Calculated properties

Crystal, Symmetry, Functional, Result
CrTa3(PO4)6, "R3, rhombohedral", r2SCAN+U, principal EFG component Vzz at the Cr site 0.00 ×10²¹ V/m²
Sr2NbVO6, "C2/m, monoclinic", r2SCAN+U, principal EFG component Vzz at the Sr site -2.54 ×10²¹ V/m²; asymmetry parameter of the electric field gradient at Sr 0.18; unsigned quadrupole coupling constant (QCC) of Sr 18.7 MHz; highest-frequency Sr NQR line 3.11 MHz
NaCo(SO4)2, "C2/m, monoclinic", r2SCAN+U, principal EFG component Vzz at the Na site -1.00 ×10²¹ V/m²; asymmetry parameter of the electric field gradient at Na 0.58; unsigned quadrupole coupling constant (QCC) of Na 2.52 MHz; highest-frequency Na NQR line 1.33 MHz; principal EFG component Vzz at the Co site -19.3 ×10²¹ V/m²; asymmetry parameter of the electric field gradient at Co 0.15
VWAl, "Cmcm, orthorhombic", r²SCAN, principal EFG component Vzz at the V site 3.94 ×10²¹ V/m²; asymmetry parameter of the electric field gradient at V 0.48; unsigned quadrupole coupling constant (QCC) of V 4.95 MHz; highest-frequency V NQR line 1.04 MHz; principal EFG component Vzz at the W site 11.7 ×10²¹ V/m²; asymmetry parameter of the electric field gradient at W 0.26